[r²SCAN+rVV10 with spin–orbit coupling] S-site F in free-standing 2H-MoS2 single layer (remark: such values missed their lab check): (+1/0) CTL above the VBM = 0.89 eV, (+1/0) CTL below the CBM = 0.83 eV, (+1/0) charge transition level relative to the vacuum level = -5.23 eV, (0/-1) CTL above the VBM = 1.99 eV, (0/-1) CTL below the CBM = -0.26 eV, (0/-1) charge transition level relative to the vacuum level = -4.14 eV
[r²SCAN with HSE06 band edges + a polaron self-interaction correction] alpha-N4Si3, bismuth on the silicon site, Wyckoff position 6c, coordinated by 4 N at an average distance of 1.74 Å (remark: spin-orbit coupling matters here, and is left out; a charge may not be stable; the host's gap may be too narrow; this method missed its lab check): (0/-1) CTL above the VBM = 2.53 eV, (0/-1) CTL below the CBM = 3.60 eV
[HSE06] ferroelectric LiNbO3 (R3c), interstitial Ta (remark: a lower state may be missing; spin-orbit coupling matters here, and is left out; less sure for a partly filled d or f shell; a charge may not be stable; the host's gap is unsure; the guest may have taken a host atom's site; this method missed its lab check): (+4/+3) CTL above the VBM = 4.34 eV, (+4/+3) CTL below the CBM = 0.89 eV
[HISS] rock-salt MgO, phosphorus on the oxygen site, net spin moment: 1 μB for charge 0, 0 μB for charge -1 (remark: this method missed its lab check): (0/-1) CTL above the VBM = 3.78 eV, (0/-1) CTL below the CBM = 4.03 eV
[DD-r²SCAN] 4H-CSi (#186), mercury on the silicon site, Si(h) site, total magnetization 3 μ_B (q = +1) and 2 μ_B (q = 0): (+1/0) CTL above the VBM = 0.71 eV, (+1/0) CTL below the CBM = 2.79 eV
[DD-RSH-CAM] orthorhombic HfO2 (#29), silicon at an interstitial site (remark: a lower state may be missing; this method missed its lab check): (+4/+2) CTL above the VBM = 4.65 eV, (+4/+2) CTL below the CBM = 2.45 eV, (+2/0) CTL above the VBM = 5.30 eV, (+2/0) CTL below the CBM = 1.80 eV, (0/-2) CTL above the VBM = 5.67 eV, (0/-2) CTL below the CBM = 1.43 eV
[r²SCAN] zinc-blende AsGa, iridium at an interstitial site, net spin moment: 1 μB for charge 0, 0 μB for charge -1 (remark: this method missed its lab check): (0/-1) CTL above the VBM = 0.83 eV, (0/-1) CTL below the CBM = 0.13 eV
[r²SCAN+rVV10] Sb adatom on freestanding monolayer 1T-PtS2 (remark: such values missed their lab check): (0/-1) CTL above the VBM = 1.30 eV, (0/-1) CTL below the CBM = 0.76 eV, (0/-1) charge transition level relative to the vacuum level = -5.38 eV
[r²SCAN with HSE06 band edges] tetragonal O3PbTi (#99), nitrogen on the oxygen site, Wyckoff position 2c, coordinated by 2 Ti at an average distance of 1.97 Å (remark: the host's gap is unsure; this method missed its lab check): (+3/+2) CTL above the VBM = 0.32 eV, (+3/+2) CTL below the CBM = 2.74 eV, (+2/-1) CTL above the VBM = 0.70 eV, (+2/-1) CTL below the CBM = 2.35 eV
[DD-r²SCAN] monoclinic Ga2O3, copper on the gallium site, Ga site in a shell of 6 O, mean radius 2.00 Å, charge states 0 and -1 with net moments of 2 μB and 1 μB respectively: (0/-1) CTL above the VBM = 2.66 eV, (0/-1) CTL below the CBM = 2.88 eV
[HSE06] rhombohedral GaInO4Zn (#160), lead on the zinc site (remark: spin-orbit coupling matters here, and is left out; a charge may not be stable; the host's gap may be too narrow): (+2/+1) CTL above the VBM = 2.04 eV, (+2/+1) CTL below the CBM = 1.00 eV, (+1/0) CTL above the VBM = 2.21 eV, (+1/0) CTL below the CBM = 0.83 eV
[r²SCAN+rVV10] CO on P's site in free-standing monolayer phosphorene (remark: depends on the cell's size; such values missed their lab check): (+1/0) CTL above the VBM = -0.29 eV, (+1/0) CTL below the CBM = 1.32 eV, (+1/0) charge transition level relative to the vacuum level = -5.48 eV
[HSE06] monoclinic O2Zr (#14), aluminum at an interstitial site (remark: a lower state may be missing; the host's gap may be too narrow; this method missed its lab check): (+3/+1) CTL above the VBM = 4.37 eV, (+3/+1) CTL below the CBM = 0.90 eV
[PBEsol on r²SCAN geometries] interstitial Co atom in borosilicate glass with a B:Si ratio of 4:15, averaged over the lowest-energy site in each cell (remark: not checked against measurements; the glass is a bond-switching model; this method may prefer other sites): (+1/0) CTL above the VBM = 3.27 eV, (0/-1) CTL above the VBM = 4.31 eV
[dielectric-dependent range-separated hybrid r²SCAN] Te substitutional at the Ga site of freestanding single-layer GaTe (remark: such values missed their lab check): (-1/-2) CTL above the VBM = 2.85 eV, (-1/-2) CTL below the CBM = -0.01 eV, (-1/-2) charge transition level relative to the vacuum level = -3.24 eV
[HSE06] wurtzite ZnO (P63mc), P on O's site (remark: the host's gap may be too narrow; not checked against measurements): (0/-1) CTL above the VBM = 1.74 eV, (0/-1) CTL below the CBM = 0.81 eV; vs observed: ZnO (P63mc): defect level above the valence band 130 meV (for P, acceptor, P on O site), defect level above the valence band 127 meV (for P, acceptor, photoluminescence)
[r²SCAN] alpha-quartz O2Si, magnesium-hydrogen pair (Mg_Si–H_i), μ_tot(q = +1) = 0 μB, μ_tot(q = 0) = 1 μB, q = +1 in a metastable atomic configuration (remark: it has rearranged away from the named sites; this method missed its lab check): (+1/0) CTL above the VBM = 0.20 eV, (+1/0) CTL below the CBM = 6.41 eV
[HSE06] rutile (O2Ti), chlorine on the oxygen site (remark: the host's gap is unsure; this method missed its lab check): (+1/0) CTL above the VBM = 3.22 eV, (+1/0) CTL below the CBM = 0.19 eV
[r²SCAN+rVV10 with spin–orbit coupling] Mo-site Si in free-standing 2H-MoSe2 single layer (remark: such values missed their lab check): (-1/-2) CTL above the VBM = 1.65 eV, (-1/-2) CTL below the CBM = -0.19 eV, (-1/-2) charge transition level relative to the vacuum level = -3.83 eV
[r²SCAN] an extra Li atom in amorphous Zr2Al2O7, mean over cells' lowest sites (remark: not checked against measurements; a learned potential made the glass; charge or spin leaves the guest in some cells): (+1/0) CTL above the VBM = 3.58 eV
[DD-RSH-CAM] B-Ta2O5 (C2/c), Se on O's site, on the 8f site with 2 Ta neighbours at a mean 1.92 Å (remark: an unsure finite-size correction): (+6/+4) CTL above the VBM = 2.64 eV, (+6/+4) CTL below the CBM = 3.01 eV
[HSE06 (relaxed in HSE06)] amorphous indium gallium oxide (2:1 In:Ga) with one O replaced by N, 3-fold O site, pre-defect distances 1.92/1.94 Å to Ga and 2.06 Å to In (remark: a learned potential made the glass; not checked against measurements, and a related check on crystals missed; one site in one model; the glass itself moved as HSE06 relaxed it): (+1/-1) CTL above the VBM = 2.28 eV
[HSE06] bixbyite In2O3 (#206), phosphorus on the oxygen site (remark: an unsure finite-size correction; the host's gap may be too narrow; not checked against measurements): (+5/+3) CTL above the VBM = 2.04 eV, (+5/+3) CTL below the CBM = 0.56 eV
[DD-r²SCAN] Si2N2O (Cmc21), Cr on Si's site, in its lowest form at each charge (remark: not checked against measurements): (0/-1) CTL above the VBM = 3.81 eV, ∂(ε(0/-1) − E_VBM)/∂P = 36 meV/GPa, ∂(E_CBM − ε(0/-1))/∂P = 27 meV/GPa
[dielectric-dependent range-separated hybrid r²SCAN] W-site Mn in free-standing 2H-WS2 single layer (remark: such values missed their lab check): (+1/0) CTL above the VBM = 0.97 eV, (+1/0) CTL below the CBM = 1.96 eV, (+1/0) charge transition level relative to the vacuum level = -5.46 eV, (0/-1) CTL above the VBM = 1.91 eV, (0/-1) CTL below the CBM = 1.02 eV, (0/-1) charge transition level relative to the vacuum level = -4.52 eV
[DD-r²SCAN] alpha-Al2O3 (R-3c), vacancy of O, net spin 0 μB at charge +2 and 1 μB at charge +1: (+2/+1) CTL above the VBM = 4.54 eV, (+2/+1) CTL below the CBM = 5.61 eV
[HSE06] amorphous indium zinc oxide (1:3 In:Zn) with one O replaced by N, on the site of a host O formerly bound to Zn (1.96 Å), Zn (1.96 Å), Zn (2.00 Å) and Zn (2.05 Å) (remark: a learned potential made the glass; not checked against measurements, and a related check on crystals missed; one site in one model): (+1/-1) CTL above the VBM = 1.18 eV
[r²SCAN] rutile SnO2 (P42/mnm), interstitial O, in its lowest form at each charge (remark: one charge would lose its carrier to a band; not checked against measurements): (+1/0) CTL above the VBM = 0.00 eV, ∂(ε(+1/0) − E_VBM)/∂P = -16 meV/GPa, ∂(E_CBM − ε(+1/0))/∂P = 69 meV/GPa
[dielectric-dependent range-separated hybrid r²SCAN] free-standing 1T-PtSe2 monolayer with Nb at the Pt site (remark: such values missed their lab check): (+1/0) CTL above the VBM = 1.08 eV, (+1/0) CTL below the CBM = 1.40 eV, (+1/0) charge transition level relative to the vacuum level = -5.36 eV, (0/-1) CTL above the VBM = 2.20 eV, (0/-1) CTL below the CBM = 0.28 eV, (0/-1) charge transition level relative to the vacuum level = -4.25 eV
[r²SCAN] zinc-blende Si0.5Ge0.5, mercury on the silicon site, atomically ordered alloy, global-minimum geometry for each charge state q (remark: the spin is unsure; not checked against measurements): (0/-1) CTL above the VBM = 0.22 eV, ∂(ε(0/-1) − E_VBM)/∂P = -1 meV/GPa, ∂(E_CBM − ε(0/-1))/∂P = -16 meV/GPa
[r²SCAN+rVV10 with spin–orbit coupling] vacancy of Sn beside a vacancy of S in free-standing monolayer 1T-SnS2 (remark: such values missed their lab check): (+2/0) CTL above the VBM = 0.67 eV, (+2/0) CTL below the CBM = 1.29 eV, (+2/0) charge transition level relative to the vacuum level = -6.44 eV
[G0W0@r²SCAN + r²SCAN relaxation energies] zinc-blende AlP, nitrogen at an interstitial site (remark: a lower state may be missing; a charge may not be stable; a doubtful quasiparticle; not converged with the cell's size; not checked against measurements): (+2/+1) CTL above the VBM = 0.26 eV